DFT results

PBEsol gives Cu2TiO4 [Fd-3m] (at p = 10 GPa) a net spin moment of 0.29 μB per atom.

PBE+U gives Ca4MnO6 [R-3c] a net spin moment of 0.00 μB per atom.

PBE gives monoclinic Cr3Se4 ([010] axis strained uniaxially by +0.8%) a net spin moment of 1.43 μB per atom.

RPBE gives Sr2TiMnO6 [P4/mmm] (remark: not the ground state) a net spin moment of 0.31 μB per atom.

PBEsol gives WTa5Cr2N8 [Cm] (at the lattice parameters of WMo5Cr2N8) a net spin moment of 0.04 μB per atom.

LAK predicts that MnS [P4/nmm] (at p = 2 GPa) has a net spin moment of 0.75 μB per atom.

PBE predicts that SbVF8 [C2/m] has a net spin moment of 0.10 μB per atom.

r²SCAN predicts that Rb2Fe2Zn4O7 [P42/mnm] has a net spin moment of 0.00 μB per atom.

revTPSS predicts that CoCrO4 [Pnma] has a net spin moment of 0.17 μB per atom.

PBE gives Fe7Co [Cmmm] (strained +3.6% in shear between [010] and [001]) a net spin moment of 2.30 μB per atom.

PBE+U gives Ba3Gd2WO9 [Immm] a net spin moment of 0.93 μB per atom.

LDA predicts that Ni (magnetic ordering: ferromagnetic) has a net spin moment of 0.62 μB per atom. Measurements on Ni (fcc, Fm-3m) find a saturation moment per atom of 0.604 μB (0 K).